DFT results

Within HSE06 on r2SCAN geometries, a Ga atom (bonded to 4 O at 1.77 to 1.94 Å) in a-InGaZnO4 model prepared by cooling at 3 K/ps (defect-free, quenched sample 7) (remark: such values missed their lab check; a learned potential made the glass) is found to have a C_Q (e²qQ/h) of ⁷¹Ga of 28.2 MHz.